Computed values

The mean spectrum of 64 random O atoms in amorphous mixed oxide of indium, gallium and zinc in the atomic proportions 2:3:1 (no defects, spectrum broadened by 1 eV and calibrated in energy to the experimental ZnO peak) was studied in r²SCAN with a full core hole (remark: not checked against measurements; a learned potential made the glass), where its peak cross-section of the O K-edge absorption (the only peak) equals 0.94 Mb.
Within LAK on r²SCAN geometries, a Zn atom (bonded to 4 O; 3.78 Å from the defect) at an O vacancy holding one H (charge -1; as H on metal; the missing O was bonded to 1 In and 3 Zn; nearest metals Zn at 1.6 Å, Zn at 1.9 Å, In at 2.1 Å, Zn at 2.5 Å and Zn at 3.1 Å) in amorphous In-Zn oxide (In:Zn = 1:5) (remark: such values missed their lab check; a learned potential made the glass; it may ionize in a larger cell; metals trap two of the electrons, and in HSE06 such forms are almost never as stable as charge +1) is found to have a quadrupole coupling C_Q of ⁶⁷Zn of 16.8 MHz.